Simulation summary

Formula; System; Method; Remark; Change in the ferromagnetic slab's spin moment on coating [μB per molecule]
bare Co(0001); ordered monolayer of the sulfonic acid C10H5F17O3S (R-SO3H → RSO3* + ½ H2, R = 1H,1H,2H,2H-perfluorodecyl), 2.72 molecules per nm², 1 per cell; optB88-vdW on rev-vdW-DF2 geometries; "not checked against measurements; uncertain by about 0.2 μB"; -0.1
adsorbate-free Ni(111) surface; ordered monolayer of the sulfonic acid C8H18O3S (R-SO3H → RSO3* + ½ H2, R = octyl), packing density 3.85 molecules/nm², 1 per supercell; optB88-vdW on rev-vdW-DF2 geometries; "not checked against measurements; uncertain by about 0.2 μB"; 0.2